First-principles data

Within PET-OMat-S (machine-learned potential), Na2PbSiSe4 (I-42m) (remark: without LO-TO splitting) is found to have a highest zone-center phonon of 390 cm-1.